- In2CrS4 (Imma): r2SCAN average on-site force constant of In 125 N/m, average on-site force constant of Cr 114 N/m, average on-site force constant of S 115 N/m